Simulation summary

| Crystal | System | Functional | Remark | Result |
|---|---|---|---|---|
| CO2(ads) on O-precovered Ir(111) with an O areal density of 5.8 × 10^14 cm⁻² | 1.03 nm² surface supercell | rev-vdW-DF2 | - | length of the longest O-C bond within the adsorbed species 1.18 Å |
| BHOC(CF3)(CHC(CF3)(O)) surface species on Rh(211) | - | rev-vdW-DF2 | some starts fell apart, so it may be short-lived | length of the longest O-C bond within the adsorbed species 1.47 Å; r_max(C–C), adsorbate-internal bonds 1.54 Å; length of the longest C-F bond within the adsorbed species 1.36 Å |